Compound; Case; Method; Remark; log10(R_Ru(0001)/R_Si3N4) for uptake at 150 °C; log10(R_Ru(0001)/R_Si3N4) for uptake at 250 °C; log10(R_Ru(0001)/R_Si3N4) for uptake at 350 °C
pristine Ru(0001) compared with an amorphous Si3N4 surface carrying 4.3 NH2 and 4.3 NH groups per nm²; "initial uptake of bis(2,4-dimethylpentadienyl)ruthenium after the inhibitor bis(dimethylamino)dimethylsilane (100 Pa; a layer with a one-molecule gap in each cell wherever it stays), P_prec = 10 Pa"; transition-state theory on rev-vdW-DF2//r2SCAN+rVV10 (no better than guessing on published processes); "this method missed its lab check on sticking probabilities; first steps on ideal surfaces, not a film's selectivity; one patch of a glass that a learned potential made; the slab has a lower form; this approach missed its lab check on selectivity; uptake on Ru(0001) may be too high"; 13.0; 10.2; 8.7